RPBE//r2SCAN+rVV10 predicts that the reaction H2O(g) + C2H5* → OH* + C2H6(g) (exchange with a surface group; the molecule's H atom bonds to the surface group's C atom, and the rest of the molecule stays on the surface) at a surface Al atom on AlN (10-10) surface, otherwise clean (a neighbouring N bears H, 1.23 nm² cell) (remark: not checked against measurements) has a ΔE_rxn from the separated reactants to the separated products of -1.51 eV.
r2SCAN+rVV10 gives one adsorbed F atom on an W(211) substrate (remark: this method missed its lab check on barriers; the program warned about an electronic state; the slab's magnetism may be an artefact) an adatom migration barrier for hopping in the most favourable direction of 0.356 eV and an Ed (hopping, second easiest direction) of 1.576 eV.
harmonic transition-state theory on RPBE//rev-vdW-DF2 gives the reaction Rh(EtCp)(cod)* → Rh(cyclo[CH2CH2CHCHCH2CHCHCH])(EtCp)* + H* on Rh(111) precovered with 5.7 NH per nm² (1.57 nm² cell, cod: 1,5-cyclooctadiene) (remark: any barrier to entering the layer is left out; may be too fast, as any rise to the separated fragments isn't counted) a log10 of the reactive uptake coefficient at 300 °C, excluding site blocking by the layer of -25.8.
r2SCAN gives polar orthorhombic (Pca21) ZrO2 with N on 1.56% of the anion sites and F on 1.56% of the anion sites (stress-free, Zr32O62NF cell, uniform polarization reversal with oxygen crossing the cation planes, through Pbcm) (remark: the same calculation in r2SCAN+rVV10 missed its lab check; real films switch at far lower fields) an intrinsic Ec from the steepest slope of the path (forward) of 14.8 MV/cm and an intrinsic coercive field from the maximum slope of the switching path, backward of 14.6 MV/cm.
HISS predicts that V_O–2F complex near the interface of a-La2O3 on a-SiO2 (1.8 Å into the amorphous La2O3 from interface 1) (remark: one site in one model; a metastable level in HSE06; includes a wider rearrangement of the stack; involves a charge at which the stack's own anions bond to each other; the same calculation in HSE06 missed its lab check) has a (+2/+1) charge transition level above the a-La2O3 VBM of 2.47 eV.
PBEsol on HSE06 geometries predicts that Ge on the Zr site complexed with Ge on the Zr site in monoclinic ZrO2 (charge -1, spin 1/2, about C1 symmetry, nucleus: Ge with 3 O at 1.83 to 1.87 Å, part of the defect and with the most spin) (remark: this charge is never the stable one) has an e²qQ/h of ⁷³Ge of 26.0 MHz and a Voronoi spin population of the atom of 0.423 electrons.
DD-r2SCAN predicts that a vacant La site complexed with Sc on the La site in hexagonal La2O3 (in the lowest form on its migration path) (remark: a rival form or path lies close; not checked against measurements) has an algebraically smallest eigenvalue of Pij, the elastic dipole tensor, in the -3 charge state with EF at the valence-band edge (positive if the crystal expands) of -1.8 eV, a middle principal elastic dipole moment at charge -3, Fermi level at VBM (sign convention: positive expands the crystal) of 1.9 eV and a maximum eigenvalue of the elastic dipole tensor Pij for q = -3 and EF = E_VBM (positive = expansive) of 2.1 eV.
r2SCAN predicts that an In atom (with a share of the trapped electrons; neighbours O at 2.14, 2.15, 2.20 and 2.34 Å; nearest metal Ga at 2.69 Å; 1.87 Å from the defect) at an O vacancy with one H 3.2 Å away (charge -1; as H on metal; the missing O was bonded to 1 In, 1 Ga and 2 Zn; the metals nearest to the vacant site are Ga at 1.5 Å, In at 1.9 Å, Zn at 2.2 Å, In at 3.0 Å and In at 3.6 Å) in amorphous indium gallium zinc oxide with an atomic ratio of In:Ga:Zn = 2:1:2 (remark: such values missed their lab check, which had only other elements; a learned potential made the glass; metals trap two of the electrons, and in HSE06 such forms are almost never as stable as charge +1) has a quadrupole coupling constant C_Q of ¹¹⁵In of -257 MHz and a quadrupole asymmetry parameter η of 0.69.
r2SCAN+rVV10 predicts that the band of the Si-N stretch of NH2 bonded to Si (mixed with the motion of the slab's own bonds; 5 modes per cell) at the reacting site before the step Ru(dmbd)(CO)3 → Ru(dmbd)(CO)2* + CO (dmbd = 2,3-dimethylbutadiene) on β-Si3N4(0001) functionalized with NH2 at 6.0/nm² and NH at 6.0/nm² (1.5 nm² cell) has a mean internuclear distance r of the bonds taking part in the stretch of 1.728 Å and an axial component of the bond's Cartesian interatomic force constant of 20.2 eV/Å².
r2SCAN ΔSCF on r2SCAN+rVV10 geometries gives a surface Si atom (bonded to 4 Si; 2.1 Å below the adsorbate-free surface's top heavy atom; one of 2 alike) beside reacted HF (split into F (on Si) and H (on Si)) on bare Si(111), with adatoms and rest atoms (2×2) (coverage 0.65 per nm²) (remark: the real surface's full reconstruction is left out; other products may be lower) a Si 2p3/2 core-level binding energy (CLBE, from the surface's pre-adsorption vacuum level, aligned to one measured peak) of 103.91 eV, a silicon 2p3/2 core-electron binding energy shift (ΔCEBE) from the same level in the substrate of -0.17 eV, a Si 2p3/2 BE shift from the substrate line (initial-state part only) of -0.23 eV and a ΔBE_final(Si 2p3/2) vs. substrate peak of 0.06 eV.
LAK on r2SCAN+rVV10 geometries predicts that 2H-MoSe2 (P63/mmc) substitutionally doped with fluorine to 3.2×10²⁰ cm⁻³ (1% of the selenium sites) (bulk layered crystal, periodic array of neutral dopants, at the undoped r2SCAN+rVV10 lattice, site symmetry m, no spin-orbit coupling) (remark: not checked against measurements; another form is close in energy, and other methods may prefer it; one dopant per cell can't show mixed charge states) has a number of free carriers each dopant contributes to the host bands of 0.00.
r2SCAN-D4//ωB97X-D3(BJ) predicts that the gas-phase protolysis Ru(CH2CHCH2)2(cod) + HCl → Ru(CH2CHCH2)(cod)Cl + CH3CHCH2 (cod: 1,5-cyclooctadiene) (remark: the same calculation in ωB97M-V missed its lab check on activation energies) has a TS enthalpy at 298 K relative to separated reactants (singlet pathway, step 1 of 2) of 45.4 kJ/mol.
harmonic transition-state theory on optB88-vdW//rev-vdW-DF2 predicts that the reaction CHC(O)CCHCO* → CHCC(CH)O* + CO* on Ir(100) (remark: the same calculation in rev-vdW-DF2 missed its lab check on barriers) has a lg(k_fwd/s⁻¹) at 200 °C of 10.5, a lg(k_fwd/s⁻¹) at 300 °C of 10.9, a lg(k_fwd/s⁻¹) at 400 °C of 11.2 and a log10 of the reverse reaction rate per site in s⁻¹ at unit coverages and 300 °C of 1.7.
r2SCAN+rVV10 predicts that Ge(100)-(2×1), with one OH and one H on each dimer, and every OH on the same side of the row, after replacing 2.3 OH per nm² by Cl (1.28 nm² cell) (remark: this method missed its lab check on level shifts) has a valence band maximum of the slab's upper half relative to vacuum of -5.75 eV and a lowest empty level of the top half of the slab, measured from vacuum of -4.36 eV.
rev-vdW-DF2 predicts that BF3 adsorbed on bare Ti(0001) (coverage 0.84 per nm², intact) (remark: the same calculation in r2SCAN+rVV10 missed its lab check; the program warned about an electronic state; at best metastable, as a reacted form is lower in r2SCAN+rVV10) has an E_ads (negative for stable adsorption) of -1.39 eV.
r2SCAN+rVV10+SOC predicts that Mn_Mo + H adatom pair in a suspended 2H-MoSe2 monolayer (remark: such values missed their lab check) has a double acceptor level (1-/2-) above Ev of 2.17 eV, a double acceptor level (1-/2-) below Ec of -0.71 eV and a Fermi-level position of the -1/-2 charge-state transition, with the vacuum level as zero of -3.31 eV.